| formula | space group | functional | computed minimum vertical gap between the valence and conduction bands [eV] |
|---|---|---|---|
| AgVP2Se6 | P1 | hybrid DFT (HSE06) | 1.57 |
| TiAuIn | F-43m, cubic | DFT (r2SCAN) | 0.96 |
| Gd3InO6 | R-3 | hybrid DFT (HSE06) | 5.20 |
| Hg2CdZnSeS3 | P1, triclinic | hybrid DFT (HSE06) | 1.26 |